Computed values

Task: estimate the r2SCAN meta-GGA result for (0001) cleavage with Ge replacing Ru atoms at the fracture plane in Ru (P6₃/mmc, no. 194) (3.95 Ge atoms/nm² (1 per 4 primitive surface cells), charge-neutral supercell, cleaved between atomic layers 2.13 Å apart) (remark: r2SCAN probably overstates the clean faces' magnetism).
Answer: rigid decohesion energy at an opening of 0.25 Å 0.428 J m-2, rigid decohesion energy at an opening of 0.45 Å 1.069 J m-2, rigid decohesion energy at an opening of 0.65 Å 1.727 J m-2, rigid decohesion energy at an opening of 0.9 Å 2.479 J m-2, rigid decohesion energy at an opening of 1.4 Å 3.585 J m-2 and rigid decohesion energy at an opening of 2.2 Å 4.438 J m-2

Task: estimate the r2SCAN+rVV10 result for a short-circuited IrO₂(100)/Hf₀.₅Zr₀.₅O₂(001)/IrO₂(100) capacitor with a polar Pca2_1 film and O-terminated electrodes (8 cation planes thick, ordered alloy, rutile IrO2 strained to fit the film, abrupt single-domain model, polarization counted from cubic fluorite, with 1/2 O added and 1/2 H added for each outermost cation at its top interface, polarized toward the top interface) (remark: not checked against measurements).
Answer: zero-field out-of-plane polarisation of the structure at the film centre, referenced to the cubic fluorite phase 55.2 μC cm⁻², out-of-plane strain at the film center relative to bulk with the same in-plane lattice parameters -0.2 % and average out-of-plane polar cation–anion displacement in the bulk 0.29 Å

Q: What does G0W0@ωB97X-D3(BJ)//ωB97X-D3(BJ) give for gaseous InFI (name: fluoroiodoindium) (remark: not checked against measurements)?
A: The binding energy of occupied level 1 counted down from the HOMO, degenerate levels counted once is 9.0 eV, the binding energy of occupied level 2 counted down from the HOMO, degenerate levels counted once is 10.2 eV, the binding energy of occupied level 3 counted down from the HOMO, degenerate levels counted once is 11.7 eV, the binding energy of occupied level 4 counted down from the HOMO, degenerate levels counted once is 12.5 eV, the binding energy of occupied level 5 counted down from the HOMO, degenerate levels counted once is 13.4 eV and the binding energy of occupied level 6 counted down from the HOMO, degenerate levels counted once is 14.4 eV.

Task: estimate the HSE06 hybrid DFT result for H interstitial in 4:1:1 (In:Ga:Zn) amorphous In-Ga-Zn oxide (EF − E_CBM = 0, Δμ = 0 with respect to ½H₂) (remark: a learned potential made the glass; the activation energy is too high, to judge by measurements).
Answer: inter-sample standard deviation of the lowest formation energy plus the long-range migration barrier, charge state +1 0.13 eV